* GeSe, 2D slab, uniaxial Δa/a_0 = +2.25%, with a the shortest lattice vector: DFT-LDA conduction band minimum below the vacuum level 3.70 eV
* AsTeCl, 2D slab: DFT-LDA conduction band minimum below the vacuum level 4.51 eV
* InGaSe2, 2D slab: MS2 (remark: doubtful) conduction band minimum below the vacuum level 4.28 eV
* FeGaO2Br2, sheet: DFT-LDA (remark: doubtful) conduction band minimum below the vacuum level 6.09 eV
* HfZrS2Se2, 2D slab: r²SCAN conduction band minimum below the vacuum level 5.20 eV
* TeO2, 2D slab: GGA-PBE conduction band minimum below the vacuum level 3.48 eV
* GaAsP2, sheet: GGA-PBE (remark: doubtful) conduction band minimum below the vacuum level 5.17 eV
* ZrSe2, sheet: PW91 conduction band minimum below the vacuum level 5.17 eV